Simulation summary

Formula, Symmetry, Method, Result
tetragonal MgCu2O4, "I4_1/a, tetragonal", r2SCAN with spin–orbit coupling, valence-band spin splitting Δv 0.00 meV; VB spin-splitting coefficient α 0.00 eV Å; energy separation of the spin-split conduction bands 0.00 meV; spin-splitting parameter α of the conduction band 0.00 eV Å
TlICl4, Fddd, r2SCAN with spin–orbit coupling, valence-band spin splitting Δv 0.00 meV; VB spin-splitting coefficient α 0.00 eV Å; energy separation of the spin-split conduction bands 0.00 meV; spin-splitting parameter α of the conduction band 0.00 eV Å
rhombohedral K3B6O10Cl (KBOC), "R3m, rhombohedral", r2SCAN with spin–orbit coupling, valence-band spin splitting Δv 8 meV; VB spin-splitting coefficient α 0.05 eV Å; energy separation of the spin-split conduction bands 0.00 meV
orthorhombic MgCaCs2As2, "Ibam, orthorhombic", r2SCAN with spin–orbit coupling, valence-band spin splitting Δv 0.00 meV; VB spin-splitting coefficient α 0.00 eV Å; energy separation of the spin-split conduction bands 0.00 meV; spin-splitting parameter α of the conduction band 0.00 eV Å
monoclinic Ba2YNbO6 (BYNO), "C2/m, monoclinic", r2SCAN with spin–orbit coupling, valence-band spin splitting Δv 0.00 meV; VB spin-splitting coefficient α 0.00 eV Å; energy separation of the spin-split conduction bands 0.00 meV; spin-splitting parameter α of the conduction band 0.00 eV Å
rhombohedral BiBa2I, "R-3m, rhombohedral", r2SCAN with spin–orbit coupling, valence-band spin splitting Δv 0.00 meV; VB spin-splitting coefficient α 0.00 eV Å; energy separation of the spin-split conduction bands 0.00 meV; spin-splitting parameter α of the conduction band 0.00 eV Å
cubic CdFrCl3, "Pm-3m, cubic", r2SCAN with spin–orbit coupling, valence-band spin splitting Δv 0.00 meV; VB spin-splitting coefficient α 0.00 eV Å; energy separation of the spin-split conduction bands 0.00 meV; spin-splitting parameter α of the conduction band 0.00 eV Å
orthorhombic Hf2N2Se, "Immm, orthorhombic", r2SCAN with spin–orbit coupling, valence-band spin splitting Δv 0.00 meV; VB spin-splitting coefficient α 0.00 eV Å; energy separation of the spin-split conduction bands 0.00 meV; spin-splitting parameter α of the conduction band 0.00 eV Å